Simulation summary

Formula, Symmetry, Case, Theory, Remark, Result
aqueous [Cu(C6H4O2)(OH)(H2O)]⁻, -, "square planar, doublet, ligand bound by 2 phenolic O; ligand, in any protonation state: catecholate", ωB97M-V/SMD//B3LYP-D4 with 12 explicit outer waters, -, total IAO charge of the explicit outer hydration shell -0.33 e
a-InGaZnO (In:Ga:Zn = 1:1:4), -, "O atom (bonded to 1 In and 3 Zn; 3.93 Å from the defect) at an O vacancy holding two H (charge 0; as two H on metals; the missing O was bonded to 2 Ga and 1 Zn; nearest metals Zn at 1.9 Å, Ga at 1.9 Å, Ga at 2.1 Å, Ga at 3.0 Å and Ga at 3.1 Å)", LAK on r2SCAN geometries, such values missed their lab check; a learned potential made the glass; includes a lasting rearrangement of the glass, oxygen-17 quadrupolar coupling C_Q 2.97 MHz
α-PbO2-type polymorph of TiO2 with 1 B-for-Ti and 1 F-for-O substitutions in 8 f.u., -, "most favorable arrangement found, no external stress", DFT (LDA), the same calculation in r2SCAN+rVV10 missed its lab check; these methods wrongly put other TiO2 phases below rutile; the α-PbO2-type cell's phonons weren't tested, total energy with respect to the rutile phase 2.9 meV per formula unit
an isolated pair of neutral Na and S atoms, -, "lowest electronic state found, spin-unrestricted", scalar-relativistic MP2, unlike r2SCAN's, twice the total spin projection (2S_z) at 0.15 Å 1; twice the total spin projection (2S_z) at 0.25 Å 1
monoclinic ZnGaInO4, No. 10, "O-Hf pair (O_i–Hf_In), Ga and Zn ordered in rows, charge 0, spin 1/2, on the In site with 6 O at a mean 2.19 Å, about Cs symmetry, nucleus: O with 1 Zn at 1.98 Å and 3 In at 2.09 to 2.21 Å, 2.51 Å from the atom with the most spin, mean of 2 alike", DFT-HSE06, this charge is never the stable one, ¹⁷O HFC principal value Aii (lowest in magnitude) -8.64 MHz; oxygen-17 hyperfine interaction tensor eigenvalue with the middle absolute value -8.88 MHz; oxygen-17 hyperfine interaction tensor eigenvalue farthest from zero -23.9 MHz; core spin-polarisation contribution to A_iso(¹⁷O) 3.88 MHz
zinc blende AlN with Mg on 33.3% of the cation sites and Ta on 16.7% of the cation sites, -, "stress-free, one quasi-random Al24Mg16Ta8N48 cell", DFT-PBEsol, not checked against measurements, energy relative to the wurtzite phase 84.6 meV per formula unit
"Me-amd* + SiH2* formation from SiH2N(C(CH3)(NCH3))(CH3)* on (111)-oriented, Si-terminated NiSi2", -, "Me-amd: N,N'-dimethylacetamidinate", harmonic transition-state theory on rev-vdW-DF2, this method missed its lab check on barriers, "log₁₀ of the forward rate constant kf (s⁻¹) at 200 °C 5.9; log₁₀ of the forward rate constant kf (s⁻¹) at 300 °C 7.1; log₁₀ of the forward rate constant kf (s⁻¹) at 400 °C 8.0; log10 of the reverse rate coefficient in s⁻¹ per surface site at 300 °C, for unit coverages of the reacting species 7.7"
wurtzite GaN with 12.5% Be and 12.5% Ti on the cation sublattice, -, "σ = 0, monodomain, single SQS configuration, Ga36Be6Ti6N48", DFT-PBEsol, the same calculation in r2SCAN+rVV10 missed its lab check, "piezoelectric strain constant d33 4.8 pm/V; piezoelectric strain constant d31 -2.0 pm/V; piezoelectric strain constant d15 -2.3 pm/V; effective d33,f of a film clamped by its substrate, along c 3.43 pm/V"
SrTiO3-based perovskite alloy with 1 La on the Sr sublattice and 1 Al on the Ti sublattice per 4 formula units, -, "minimum-energy configuration among those tried, (001) film, biaxial strain ε∥ = +1%, SG P1, apc ≤ bpc", DFT-PBEsol, not checked against measurements; for one orientation of the dopants; omits the quantum motion that keeps real SrTiO3 non-polar; includes local shifts around the defects, average polar displacement of Ti along a 0.041 Å; mean polar displacement Δ_Ti along b 0.002 Å; polar displacement parallel to c averaged over titanium sites 0.006 Å
the reaction Ir(EtCp)(CO)2* + O* → Ir(EtCp)(CO)* + CO2* on Ir(111), -, -, harmonic transition-state theory on rev-vdW-DF2, "this method missed its lab check on barriers; only an estimate, as no saddle converged", "lg(kf/s⁻¹) at 200 °C, site-normalised, unit coverages 6.6; lg(kf/s⁻¹) at 300 °C, site-normalised, unit coverages 7.9; lg(kf/s⁻¹) at 400 °C, site-normalised, unit coverages 8.9; log10 of the reverse rate coefficient in s⁻¹ per surface site at 300 °C, for unit coverages of the reacting species 7.6"
cubic Si, No. 227, fully relaxed (111)[-1-12] shear deformation, RPBE, not checked against measurements; in r2SCAN an instability sets in before the peak, engineering shear strain γm corresponding to the stress maximum 22.8 %
tetragonal W5Si3, No. 140, W-rich by 0.2 at.%, RPBE + transition-state theory with r2SCAN vibrations, the same calculation in r2SCAN missed its lab check on diffusion in compounds; leaves out a mechanism that could be faster; a lower path may exist, "Ea of the formula-unit net-transport diffusivity (not tracer) at 300 °C, ⊥ c 5.23 eV; base-10 logarithm of the in-plane (basal) formula-unit diffusion coefficient for net, non-tracer transport, in cm²/s, at 100 °C -72.8; base-10 logarithm of the in-plane (basal) formula-unit diffusion coefficient for net, non-tracer transport, in cm²/s, at 300 °C -48.2; base-10 logarithm of the in-plane (basal) formula-unit diffusion coefficient for net, non-tracer transport, in cm²/s, at 400 °C -41.3"